DFT results

Compound  Symmetry  Case  Method  Remark  Result
low quartz (O2Si)  -  Be at the Si position, charge state -1, total spin 1/2, approximate point group C1  r2SCAN on HSE06 geometries  -  combined contribution of all beryllium atoms to the net spin magnetisation -0.01 electrons; combined contribution of all oxygen atoms to the net spin magnetisation 1.00 electrons; combined contribution of all silicon atoms to the net spin magnetisation 0.01 electrons
monoclinic ordered In0.125Al0.875N  Cm  Ti interstitial defect, chemically ordered alloy  DD-RSH-CAM  a lower state may be missing; less sure for a partly filled d or f shell; this method missed its lab check  (+4/+3) defect level above the top of the valence band 1.08 eV; (+4/+3) defect level below the bottom of the conduction band 4.15 eV; (+3/+2) defect level above the top of the valence band 2.66 eV; (+3/+2) defect level below the bottom of the conduction band 2.56 eV; (+2/+1) defect level above the top of the valence band 4.41 eV; (+2/+1) defect level below the bottom of the conduction band 0.81 eV
amorphous In-Ga-Zn oxide (In:Ga:Zn = 3:1:2)  -  In atom (bonded to 6 O; 3.52 Å from the defect) at an O vacancy (charge 0; the missing O was bonded to 1 In, 1 Ga and 2 Zn; nearest metals Ga at 1.7 Å, Zn at 1.8 Å, Zn at 1.9 Å, In at 2.6 Å and Ga at 3.3 Å)  HSE06 on r2SCAN geometries  such values missed their lab check, which had only other elements; a learned potential made the glass  ¹¹⁵In NMR quadrupolar coupling parameter C_Q 292 MHz
charge-compensated Al/Ti co-doped polar orthorhombic ZrO2 (Pca2_1) with Al on 12.5% and Ti on 6.25% of cation sites and vacancies on 3.12% of O sites  -  fully relaxed, single Zr26Al4Ti2O62 SQS  r2SCAN+rVV10  -  mass density 5.564 g cm⁻³; effective frequency of the polar phonons 304 cm-1
freestanding (011)-oriented ZrO2 thin film 8 cation layers thick, cut from the ferroelectric orthorhombic Pca2_1 phase  -  polar axis: c, substitution: O → NH, number per face per cell: 1, cell area: 38 Å², face labels: by as-cut polarization  r2SCAN+rVV10  not checked against measurements; the film left that phase as it relaxed, and what it became depends on the search  ⟨q_Bader⟩ of cations in cation layer 1 (numbered from the surface that P points to) 2.59 e; ⟨q_Bader⟩ of cations in cation layer 2 (numbered from the surface that P points to) 2.62 e; ⟨q_Bader⟩ of cations in cation layer 3 (numbered from the surface that P points to) 2.66 e; ⟨q_Bader⟩ of cations in cation layer 4 (numbered from the surface that P points to) 2.67 e; ⟨q_Bader⟩ of cations in cation layer 5 (numbered from the surface that P points to) 2.67 e; ⟨q_Bader⟩ of cations in cation layer 6 (numbered from the surface that P points to) 2.66 e
S adsorbed on clean Cu(110), coverage 1.4 nm⁻²  -  in-plane supercell area: 0.72 nm2  RPBE//r2SCAN+rVV10  r2SCAN+rVV10 missed its lab check on level shifts  electron work function 4.50 eV; work function change upon surface modification 0.20 eV
aqueous-phase Ge–H bond breaking by the OH⁻ ion in Ge(GeH3)2F-H (a molecular model of germanium)  -  extra explicit waters: 3, etchant: 1 M, mechanism: associative  ωB97M-V/SMD//B3LYP-D4  this method missed its lab check; rough, as its top isn't a saddle; ωB97M-V's barriers for Ge and SiGe are far above those from measured etch rates  Gibbs free energy of activation ΔG‡ at 25 °C for the greatest climb from the reactants or any previously reached minimum 98.2 kJ mol⁻¹; per-bond log10 TST rate (rate in s⁻¹) for 1 M etchant at T = 25 °C -4.4; log k_2 (Eyring, per bond, k_2 in M⁻¹ s⁻¹, 25 °C, infinite dilution) -3.6
clean Ru(0001) surface  -  reaction Hf(NMe2)4 → Hf(NMe2)3* + NMe2* (Hf(NMe2)4 = tetrakis(dimethylamido)hafnium) at a full inhibitor layer of acetylacetone (enol) (bound by Hacac → C5H7O2* + ½ H2; 2.5 per nm²), 1.57 nm² surface unit cell, gas-phase pressure of 10 Pa  transition-state theory on optB88-vdW//r2SCAN+rVV10  not checked against measurements; from a constrained structure, not a true saddle; other bonds change too; the inhibitors move aside, over an unknown barrier; with estimated vibrations  lg(r_net / s⁻¹) per site, competing pathways excluded, T = 150 °C -11.6; lg(r_net / s⁻¹) per site, competing pathways excluded, T = 250 °C -10.6; lg(r_net / s⁻¹) per site, competing pathways excluded, T = 350 °C -10.0